Computed values

| Formula | Symmetry | Case | experimental value | Method | Remark | Result |
|---|---|---|---|---|---|---|
| MgSiO3 post-perovskite | Cmcm | Cr substituting for Si, 8.33% Cr | - | DFT-HSE06 | - | lattice constant a 2.692 Å; unit cell dimension b 9.100 Å; lattice constant c 6.671 Å; average bond length at the dopant site (6 nearest neighbors) 1.888 Å; relative change in volume per atom 1.034 % |
| monoclinic ordered ZnS<sub>0.5</sub>Se<sub>0.5</sub> | Cm | Cl<sub>S</sub> (site 1 of 3), 1 in 9 | - | DFT-r2SCAN | - | lattice constant a 6.823 Å; unit cell dimension b 3.940 Å; lattice constant c 19.42 Å; average bond length at the dopant site (4 nearest neighbors) 2.582 Å; relative change in volume per atom 2.283 % |
| CeFeGe3 | Fmm2 | - | - | DFT-r2SCAN | - | lattice constant a 6.025 Å; unit cell dimension b 6.027 Å; lattice constant c 9.889 Å; ρ 7.654 g/cm3; average distance from each atom to its closest neighbor 2.432 Å; avg. distance from Ce to its 17 NNs 3.262 Å |
| VAl5 | - | (10-10) film, about 13 Å thick ({11-20} on the underlying hexagonal axes) | - | DFT-PBEsol | - | lattice constant a 4.865 Å; unit cell dimension b 8.794 Å; average distance from each atom to its closest neighbor 2.689 Å; distance between the outermost atomic planes 11.18 Å |
| tetragonal CaLaPd<sub>5</sub>P<sub>2</sub> | P4/mmm | Ba<sub>Ca</sub>, 1 in 4 | - | DFT-r2SCAN | - | lattice constant a 4.254 Å; lattice constant c 8.796 Å; average bond length at the dopant site (12 nearest neighbors) 3.058 Å; relative change in volume per atom 2.090 % |
| Co4Ni3Ag | P-4m2 | Al substituting for Co (site 3 of 3), 1 in 16 | - | DFT-r2SCAN | - | lattice constant a 3.618 Å; lattice constant c 7.054 Å; average bond length at the dopant site (12 nearest neighbors) 2.565 Å; relative change in volume per atom 0.621 % |
| rhombohedral MgCd<sub>3</sub>SeTe<sub>3</sub> | R3m | - | - | DFT-r2SCAN | - | lattice constant a 4.535 Å; lattice constant c 44.48 Å |
| IrCoCu2Al6 | P3m1 | Ni substituting for Cu (next to 8 Al and 3 Co), 12.5% Ni | - | DFT-r2SCAN | - | lattice constant a 4.088 Å; lattice constant c 10.04 Å; average bond length at the dopant site (11 nearest neighbors) 2.565 Å; relative change in volume per atom -0.409 % |
| CuAl2-type Cr<sub>2</sub>B | - | - | a = 5.18, c = 4.32 Å (CuAl2 type) | DFT-r2SCAN | - | lattice constant a 5.108 Å; lattice constant c 4.245 Å |
| chalcopyrite MgSiP<sub>2</sub> | - | Ir<sub>Mg</sub>, 1 in 10 | - | DFT-r2SCAN | - | lattice constant a 5.683 Å; lattice constant c 10.14 Å; average bond length at the dopant site (4 nearest neighbors) 2.324 Å; relative change in volume per atom -1.512 % |
| monoclinic MgCd<sub>3</sub>S<sub>3</sub>Se | Pm | I<sub>S</sub> (site 3 of 3), 1 in 12 | - | DFT-r2SCAN | - | lattice constant a 6.859 Å; unit cell dimension b 4.214 Å; lattice constant c 7.329 Å; average bond length at the dopant site (4 nearest neighbors) 3.001 Å; relative change in volume per atom 3.802 % |
| WNiAl2 | Fm-3m | - | - | DFT-PBEsol | - | lattice constant a 6.006 Å |
| rhombohedral In<sub>5</sub>Te<sub>2</sub>Se<sub>2</sub>S | R3m | - | - | DFT-r2SCAN | - | lattice constant a 4.191 Å; lattice constant c 53.04 Å |
| tetragonal VCr<sub>2</sub>Mn<sub>3</sub> | P4/mmm | Mo<sub>Cr</sub>, 1 in 8 | - | DFT-r2SCAN | - | lattice constant a 2.829 Å; lattice constant c 8.501 Å; average bond length at the dopant site (8 nearest neighbors) 2.495 Å; relative change in volume per atom 1.783 % |
| monoclinic ordered Ge<sub>0.75</sub>Si<sub>0.25</sub> | P2<sub>1</sub>/m | As<sub>Ge</sub> (site 4 of 6), 1 in 24 | - | DFT-r2SCAN | - | lattice constant a 6.886 Å; unit cell dimension b 3.967 Å; lattice constant c 12.96 Å; average bond length at the dopant site (4 nearest neighbors) 2.483 Å; relative change in volume per atom 0.445 % |
| Sr2Au3Zn4Al | C222 | Ag substituting for Au (5-fold site), 1 in 9 | - | DFT-PBEsol | - | lattice constant a 5.974 Å; unit cell dimension b 6.017 Å; lattice constant c 11.34 Å; average bond length at the dopant site (5 nearest neighbors) 2.618 Å; relative change in volume per atom 0.119 % |
| Y2V2O7 | Fd-3m | Pd substituting for V, 1 in 8 | - | DFT-r2SCAN | - | lattice constant a 10.01 Å; average bond length at the dopant site (6 nearest neighbors) 2.012 Å; relative change in volume per atom 0.544 % |
| CaZrIr4Si4 | P4/mmm | - | - | DFT-r2SCAN | - | lattice constant a 4.023 Å; lattice constant c 9.900 Å |
| tetragonal LiUN<sub>2</sub> | I4<sub>1</sub>/amd | C<sub>N</sub>, 1 in 16 | - | DFT-PBEsol | - | lattice constant a 4.327 Å; lattice constant c 11.02 Å; average bond length at the dopant site (5 nearest neighbors) 2.238 Å; relative change in volume per atom 0.223 % |
| tetragonal CuMn<sub>2</sub>S<sub>4</sub> | I4<sub>1</sub>/amd | Ge<sub>Mn</sub>, 1 in 8 | - | DFT-r2SCAN | - | lattice constant a 7.011 Å; lattice constant c 9.894 Å; average bond length at the dopant site (6 nearest neighbors) 2.434 Å; relative change in volume per atom 0.412 % |
| Pt2Al3 | P-3m1 | Si substituting for Pt, 1 in 18 | - | DFT-r2SCAN | - | lattice constant a 4.232 Å; lattice constant c 5.161 Å; average bond length at the dopant site (11 nearest neighbors) 2.746 Å; relative change in volume per atom 0.424 % |
| hexagonal Nb<sub>2</sub>Mo<sub>2</sub>AlC<sub>3</sub> | P6<sub>3</sub>/mmc | Cd<sub>Al</sub>, 25% Cd | - | DFT-r2SCAN | - | lattice constant a 3.120 Å; lattice constant c 23.91 Å; average bond length at the dopant site (12 nearest neighbors) 3.081 Å; relative change in volume per atom 1.020 % |
| trigonal Ga<sub>3</sub>Se<sub>2</sub>S | P3m1 | Bi<sub>S</sub> (site 2 of 2), 1 in 6 | - | r2SCAN+D3(BJ) | - | lattice constant a 3.748 Å; lattice constant c 23.64 Å; average bond length at the dopant site (3 nearest neighbors) 2.645 Å; relative change in volume per atom 1.984 % |
| cubic TiFe<sub>4</sub>Au | F-43m | - | - | DFT-r2SCAN | doubtful | lattice constant a 6.854 Å |
| Na3HgF6 | R3 | - | - | DFT-r2SCAN | - | lattice constant a 5.731 Å; lattice constant c 15.04 Å |
| tetragonal MgHf<sub>2</sub>In<sub>3</sub> | P4/mmm | - | - | DFT-r2SCAN | - | lattice constant a 3.126 Å; lattice constant c 13.26 Å |
| triclinic Cd<sub>3</sub>HgZnS<sub>5</sub> | P1 | Cu<sub>Cd</sub> (site 1 of 3), 1 in 9 | - | DFT-r2SCAN | - | lattice constant a 4.033 Å; unit cell dimension b 5.744 Å; lattice constant c 10.75 Å; average bond length at the dopant site (4 nearest neighbors) 2.310 Å; relative change in volume per atom -2.619 % |
| orthorhombic Sr<sub>2</sub>Bi<sub>2</sub>O<sub>7</sub> | Imma | Y<sub>Sr</sub> (site 1 of 2), 1 in 8 | - | DFT-r2SCAN | - | lattice constant a 7.785 Å; unit cell dimension b 10.85 Å; lattice constant c 7.859 Å; average bond length at the dopant site (8 nearest neighbors) 2.494 Å; relative change in volume per atom -0.412 % |
| Cu3AsS4 | Pmn21 | Pt substituting for As, 1 in 4 | - | DFT-PBEsol | - | lattice constant a 7.357 Å; unit cell dimension b 6.334 Å; lattice constant c 6.072 Å; average bond length at the dopant site (4 nearest neighbors) 2.281 Å; relative change in volume per atom -0.087 % |
| hexagonal ZrRhSn | P-62c | Bi<sub>Sn</sub>, 1 in 12 | - | DFT-r2SCAN | - | lattice constant a 7.350 Å; lattice constant c 7.357 Å; average bond length at the dopant site (4 nearest neighbors) 2.757 Å; relative change in volume per atom 0.657 % |
| monoclinic B<sub>6</sub>P<sub>5</sub>As | Cm | - | - | DFT-r2SCAN | - | lattice constant a 16.81 Å; unit cell dimension b 3.235 Å; lattice constant c 5.602 Å |
| trigonal Mg<sub>2</sub>Cd<sub>4</sub>S<sub>3</sub>Se<sub>3</sub> | P3m1 | - | - | DFT-HSE06 | - | lattice constant a 4.214 Å; lattice constant c 20.52 Å |